First-principles data

## clean (111) surface of copper, reaction Ru(tmm)(CO)3 → Ru(tmm)(CO)2* + CO* (Ru(tmm)(CO)3 = tricarbonyl(trimethylenemethane)ruthenium) at a full inhibitor layer of imidazole (bound by imidazole → C3H3N2* + ½ H2; 6.1 per nm²), less one molecule per cell,, supercell area of 1.48 nm²
optB88-vdW//r2SCAN+rVV10 results
remark: not checked against measurements; an unconfirmed saddle
transition-state energy (relative to the separated reactants): 1.21 eV
activation barrier (from the adsorbed state): 1.93 eV
shift of the transition-state energy by the inhibitor (inhibited less uninhibited surface, each at its best site): 1.25 eV

## clean (100) surface of TiN, reaction Co(iPr-amd)2 → C16H33CoN4* + H* (by C-H scission, with the H going to the surface's N; Co(iPr-amd)2 = bis(N,N'-diisopropylacetamidinato)cobalt), supercell area of 1.78 nm²
rev-vdW-DF2//r2SCAN+rVV10 results
remark: r2SCAN+rVV10 missed its lab check on barriers
transition-state energy (relative to the separated reactants): -1.75 eV

## amorphous HfO2 with 6.7 OH per nm², reaction O-H* + ZrCp(NMe2)3 → O-Zr(C5H5)(NMe2)2* + HNMe2 (ZrCp(NMe2)3 = (cyclopentadienyl)tris(dimethylamido)zirconium) at a full inhibitor layer of (dimethylamino)trimethylsilane (bound by SiMe3(NMe2) + H* → SiC3H9* + C2H7N; 2.5 per nm²), 1.19 nm² cell
r2SCAN+rVV10 results
remark: not checked against measurements; a surface atom is drawn up, over an unknown barrier; an unconfirmed saddle; one patch of a glass that a learned potential made
transition-state energy (relative to the separated reactants): 1.21 eV
activation barrier (from the adsorbed state): 1.99 eV

## clean (0001) surface of ruthenium, reaction AlEt3 → AlEt2* + Et* (AlEt3 = triethylaluminium) at a full inhibitor layer of butanethiol (bound by BuSH → C4H9S* + ½ H2; 5.7 per nm²), less one molecule per cell,, supercell area of 1.57 nm²
rev-vdW-DF2//r2SCAN+rVV10 results
remark: not checked against measurements; the top may be a constrained point on the way into the layer
transition-state energy (relative to the separated reactants): 0.41 eV

## bare W(110), reaction Hf(OtBu)4 → Hf(OtBu)3* + OtBu* (Hf(OtBu)4 = tetrakis(tert-butoxo)hafnium) at a full inhibitor layer of butanethiol (bound by BuSH → C4H9S* + ½ H2; 6.1 per nm²), 1.48 nm² cell
optB88-vdW//r2SCAN+rVV10 results
remark: not checked against measurements; a surface atom is drawn up, over an unknown barrier; from a constrained structure, not a true saddle
transition-state energy (relative to the separated reactants): 9.22 eV
activation barrier (from the adsorbed state): 10.14 eV
shift of the transition-state energy by the inhibitor (inhibited less uninhibited surface, each at its best site): 11.64 eV

## a-SiO₂ with a surface OH coverage of 4.1 per nm², reaction O-H* + SiH2I2 → O-SiHI2* + H2 at a full inhibitor layer of (dimethylamino)trimethylsilane (bound by SiMe3(NMe2) + H* → SiC3H9* + C2H7N; 2.8 per nm²), less one molecule per cell,, supercell area of 1.45 nm²
optB88-vdW//r2SCAN+rVV10 results
remark: not checked against measurements; a higher saddle may lie on the way; an unconfirmed saddle; one patch of a glass that a learned potential made; the slab has a lower form
transition-state energy (relative to the separated reactants): 1.24 eV
activation barrier (from the adsorbed state): 1.91 eV
shift of the transition-state energy by the inhibitor (inhibited less uninhibited surface, each at its best site): 0.70 eV